Computed values

With r2SCAN+rVV10, we obtain for a single manganese adatom on a bare GaN(10-10) surface (remark: this method missed its lab check on metal adatoms; one such structure, met by chance) a ΔE_ads relative to the free atom, after incorporation into or rearrangement of the surface of -3.111 eV.

Calculations on Ta/Rh(100) (single adatom) with r2SCAN+rVV10 (remark: this method missed its lab check on metal adatoms; the program warned about an electronic state; one such structure, met by chance) yield a ΔE_ads relative to the free atom, after incorporation into or rearrangement of the surface of -9.159 eV.

Calculations on a single Zr adatom at a close-packed step of Au(100) with r2SCAN+rVV10 (remark: this method missed its lab check on metal adatoms; one such structure, met by chance) yield a ΔE_ads relative to the free atom, after incorporation into or rearrangement of the surface of -6.990 eV.

With r2SCAN+rVV10, we obtain for a single Ni adatom on bare wurtzite ZnO(10-10) (remark: this method missed its lab check on metal adatoms; one such structure, met by chance) a ΔE_ads relative to the free atom, after incorporation into or rearrangement of the surface of -2.858 eV.

Calculations on Ta/Pt(100) (single adatom) with r2SCAN+rVV10 (remark: this method missed its lab check on metal adatoms; one such structure, met by chance) yield a ΔE_ads relative to the free atom, after incorporation into or rearrangement of the surface of -10.732 eV.

Calculations on a single Mo adatom on bare C54-TiSi2(001) with r2SCAN+rVV10 (remark: this method missed its lab check on metal adatoms; the thin slab distorts; the surface is metastable, as it has a lower form; one such structure, met by chance) yield a ΔE_ads relative to the free atom, after incorporation into or rearrangement of the surface of -6.964 eV.

With r2SCAN+rVV10, we obtain for a single Co adatom on one layer of pseudomorphic Pd on Cu(100) (remark: this method missed its lab check on metal adatoms; the added element's arrangement is assumed; one such structure, met by chance) a ΔE_ads relative to the free atom, after incorporation into or rearrangement of the surface of -3.870 eV.